Simulation summary

[transition-state theory on r2SCAN+rVV10] non-crystalline HfSiO₄, reaction Si-O + CH3OH → Si-OCH3 + H-O of one molecule with one Si-O bond, at one 1.66 Å bond picked as typical, with the attacked Si bonded to 4 O, and the leaving O to 1 Si and 2 Hf at angles of 100° and 101° to the bond (remark: not checked against measurements; a learned potential made the glass; other bonds change too; the search is unsure in glasses with a metal; the highest of 2 saddles; a higher saddle may lie on the way; no tunnelling or back reaction): base-10 logarithm of the per-bond reaction rate in s⁻¹ under equilibrium with the gas phase (p = 1 bar, T = 400 °C) = -9.1, base-10 logarithm of the per-bond reaction rate in s⁻¹ under equilibrium with the gas phase (p = 1 bar, T = 900 °C) = -3.8